Computed values

r²SCAN+rVV10 gives a (110)-oriented surface of cubic intermetallic LiNbFeSn (space group F-43m, No. 216) (8.6 Å thick film) a WF of 3.57 eV.